formula	space group	case	functional	remark	result
zincite (zinc oxide)	-	boron substituting for zinc	DFT-r2SCAN	-	boron Bader net charge at a total defect charge of +1 2.41 e
wurtzite-type AlN substituted with magnesium on 12.5% of the cation sites and compensating nitrogen vacancies on 4.17% of the nitrogen sites	-	unstressed, disorder represented by a single Al42Mg6N46 quasirandom cell	r2SCAN+rVV10	-	c-axis longitudinal speed of sound under open-circuit conditions 10.34 km s⁻¹
C_i at the asymmetric 22° GB (10 -9 -1 7)/(5 -11 6 7), hcp Ru	-	ML-potential energy ranking 1 of 101 (1 = lowest energy), solute loading 0.84 atoms per nm²	DFT-r2SCAN	the solute changed the boundary's structure; may depend on the cell's size	nearest-neighbor C-Ru distance (shortest) 2.02 angstrom; carbon solute charge by Bader partitioning -0.76 e; Voronoi volume of the carbon solute atom 10.1 Å^3
OH-terminated amorphous SiO2 (4.1 OH nm⁻²)	-	reaction O-[C3H9Si]* + MoCp2H2 → O-MoH(C5H5)2* + [C3H9Si]H (MoCp2H2 = bis(cyclopentadienyl)dihydridomolybdenum) at a full inhibitor layer of (dimethylamino)trimethylsilane (bound by SiMe3(NMe2) + H* → SiC3H9* + C2H7N; 2.8 per nm²), less one molecule per cell,, 1.45 nm² surface unit cell, gas-phase pressure of 10 Pa	transition-state theory on optB88-vdW//r2SCAN+rVV10	not checked against measurements; from a constrained structure, not a true saddle; one patch of a glass that a learned potential made; the slab has a lower form; with estimated vibrations	log10 of the net rate per site in s⁻¹ at 150 °C, for this reaction in the absence of competing ones -27.7; log10 of the net rate per site in s⁻¹ at 250 °C, for this reaction in the absence of competing ones -22.5; log10 of the net rate per site in s⁻¹ at 350 °C, for this reaction in the absence of competing ones -18.9
bare amorphous InGaZnO4 substrate	-	F atom (bonded to Si) of intact adsorbed SiF4, at a coverage of 0.86/nm²	HSE06 ΔSCF on r2SCAN+rVV10 geometries	its lab check passed, but had no case like this; one small patch, and a learned potential made the glass	F 1s core-electron binding energy (CEBE) from the adsorbate-free substrate's vacuum level on a scale anchored to one measured line 690.92 eV
HF adsorbed on bare anatase TiO2(101)	-	coverage 0.86 per nm², intact	RPA+rSE@PBEsol//r2SCAN+rVV10	not checked against measurements	adsorption energy, defined as E(adsorbate/surface) − E(surface) − E(free adsorbate) -0.79 eV
hydroxylated α-Al2O3(0001), with 15.3 bridging OH per nm²	-	C atom (in a molecule with no bond to the surface; bonded to 3 H and C; one of 2 alike) of intact adsorbed iPrOH, coverage 0.73 per nm²	r2SCAN on r2SCAN+rVV10 geometries	-	C Bader charge (ground state) 0.01 e; final-state Bader charge of C, including the core-hole charge -1.10 e; number of electrons gained by the adsorbate on core-hole formation from Bader analysis, which overestimates the charge transfer 0.06; peak-to-peak variation of the initial-state carbon 1s shift among like atoms 0.06 eV
gaseous TaOF2	-	name: difluorooxotantalum	ωB97M-V without VV10//ωB97X-D3(BJ)	not checked against measurements	mean static electronic polarisability 6.39 Å^3
silicon-I	-	interstitial magnesium atom, in the q = +2 charge state	DFT-r2SCAN	-	Mg–Si interatomic distance (4 closest Si neighbours) 2.50 angstrom; force constant k of the Mg–Si stretch (4 nearest Si atoms) 5.2 eV/Å²; d(Mg–Si) for the 5th–10th nearest Si atoms 2.78 angstrom; k_stretch(Mg–Si) for the 5th–10th nearest Si 2.0 eV/Å²
the gas-phase dissociative ionization e⁻ + tmeda → (CH3)2NCHCH2N(CH3)2 + H⁺ + 2 e⁻	-	parent molecule: tetramethylethylenediamine	r2SCAN-D4//ωB97X-D3(BJ)	-	thermochemical onset at 0 K 17.16 eV
amorphous multicomponent oxide with In, Ga and Zn cations in a mole ratio of 4:1:1	-	O atom (bonded to 2 In and 1 Ga; 2.77 Å from the defect) at an O vacancy holding one H (charge +1; as H on metal; the missing O was bonded to 3 In and 1 Ga; nearest metals In at 2.2 Å, In at 2.3 Å, Zn at 2.8 Å, In at 2.8 Å and Ga at 3.3 Å)	DFT-r2SCAN	such values missed their lab check; a learned potential made the glass	¹⁷O quadrupolar coupling constant C_Q 5.00 MHz; quadrupolar asymmetry 0.23
gaseous ZrCl2(NHMe)	-	name: dichloro(methylamido)zirconium	ωB97M-V//ωB97X-D3(BJ)	not checked against measurements	EA_adiab 0.87 eV
gas-phase dissociation RhCp(CO)(py)⁺ → Rh(CO)(py) + Cp⁺	-	py: pyridine	ωB97M-V//ωB97X-D3(BJ)	not checked against measurements	dissociation energy at 0 K 5.36 eV
hexagonal Pd2Si (palladium silicide)	P-62m	one F atom captured by the Pd monovacancy, the lowest of the inequivalent Pd sites, F next to 1 Si, including the vacancy's formation, F taken from HF with release of H2, removed Pd referred to the pure element	r2SCAN+rVV10 on rescaled r2SCAN geometries	not checked against measurements	heat of solution without zero-point correction 2.28 eV; E_sol incl. r2SCAN ZPE 2.21 eV
beta-Si3N4	P63/m	Rh on Si's site, in its lowest form at each charge	DFT-HSE06	not checked against measurements	trace of the relaxation volume tensor for q = +1, E_F at the VBM 5.4 Å^3; ΔV_rel (q = +1, E_F = E_C) 7.6 Å^3; biaxial strain coefficient of the formation energy ((001) plane, tensile strain positive) in charge state +1, Fermi energy at the valence-band maximum -101 meV/%; strain derivative of the defect formation energy for uniaxial stress along [100] (tensile strain positive), charge state +1, E_F at the VBM, minimum over defect orientations -75 meV/%; maximum strain derivative of the defect formation energy over orientations, uniaxial tension along [100], charge state +1, Fermi level at the VBM 6 meV/%
planar-constrained hexagonal h-GaN with 8.33% of the cations replaced by Sc	-	ε_xx = ε_yy = 0% referred to the wurtzite phase's (0001) plane, one SQS realization, Ga44Sc4N48	r2SCAN+rVV10	not checked against measurements	a-axis lattice parameter 3.205 angstrom; lattice constant c 5.017 angstrom
Si3Ge (space group P-4m2) in which In replaces 1.04% of the Si atoms (3.8×10²⁰ cm⁻³)	-	ordered alloy, periodic array of neutral dopants, site beside 2 Si and 2 Ge, at the undoped r2SCAN lattice, site symmetry mm2, no spin-orbit coupling	LAK on r2SCAN geometries	not checked against measurements; another form is close in energy, and other methods may prefer it	E_VBM − E_F (pristine host, rigid bands, equal hole concentration) 0.182 eV; electronic density of states at E_F from the undoped band structure, held rigid with the same number of valence band holes 3.4e+21 per eV per cm³
gaseous NbS2⁻	-	triplet, anion of: niobium disulfide	ωB97X-D3(BJ)	-	harmonic wave number ν̃ of vibration 1 of 3 in order of increasing energy 123 cm⁻¹; harmonic wave number ν̃ of vibration 2 of 3 in order of increasing energy 512 cm⁻¹; harmonic wave number ν̃ of vibration 3 of 3 in order of increasing energy 522 cm⁻¹
the reaction SiI2N(CH3)2* → SiIN(CH3)2* + I* on Si-terminated C54-TiSi2(111)	-	-	optB88-vdW//rev-vdW-DF2	the same calculation in rev-vdW-DF2 missed its lab check	activation energy from the adsorbed reactant 0.27 eV
amorphous multicomponent oxide with In, Ga and Zn cations in a mole ratio of 2:1:1	-	O atom (neighbours Ga at 1.83 Å (which has 4 O), Zn at 1.92 Å (4 O), In at 2.17 Å (5 O), In at 2.63 Å (6 O); 2.9 Å from the defect) at an O vacancy (charge +2; the missing O was bonded to 2 In and 1 Ga; nearest metals In at 2.3 Å, Ga at 2.4 Å, In at 2.4 Å, In at 2.7 Å and Ga at 3.5 Å)	r2SCAN with a full core hole	such values missed their lab check; a learned potential made the glass; includes a lasting rearrangement of the glass	O K-edge XAS onset shift vs. the same atom in the defect-free structure 0.15 eV; O K-edge absorption centroid shift relative to the same atom without the defect -0.29 eV
amorphous HfO2 with 6.7 OH per nm²	-	(2,4-dimethylpentadienyl)(ethylcyclopentadienyl)ruthenium adsorbed, 1.19 nm² cell, gas at 10 Pa	transition-state theory on HSE06-D3(BJ)//r2SCAN+rVV10	not checked against measurements; one patch of a glass that a learned potential made	log₁₀ of the equilibrium fractional surface coverage of the undissociated molecule at 250 °C, reactions excluded -0.1
an isolated pair of neutral As and Hg atoms	-	lowest electronic state found, head-on collision, by centre-of-mass energy	scalar-relativistic PBE0	not checked against measurements	internuclear separation at closest approach for E = 1000 eV 0.690 angstrom; internuclear separation at closest approach for E = 3000 eV 0.507 angstrom
HfZrO4	Pc	interstitial H next to interstitial O, polar orthorhombic phase, Hf and Zr in alternate (001) planes, charge -1, on the O site with 2 Hf at 2.04 to 2.14 Å and 1 Zr at 2.17 Å, atom: O with 1 H at 0.98 Å, 1 Hf at 2.13 Å, 2 Zr at 2.24 to 2.34 Å and 5 O at 2.35 to 2.75 Å, part of the defect	PBEsol ΔSCF on r2SCAN geometries	such values missed their lab check	O 1s binding energy minus its site-averaged value in the defect-free lattice 0.84 eV
clean copper (111) surface	-	tetrakis(dimethylamido)hafnium adsorbed on a full inhibitor layer of pyrrole (bound by pyrrole → C4H4N* + ½ H2; 4.0 per nm²), in-plane cell area 1.48 nm²	rev-vdW-DF2//r2SCAN+rVV10	not checked against measurements	molecular adsorption energy (negative if bound) -0.75 eV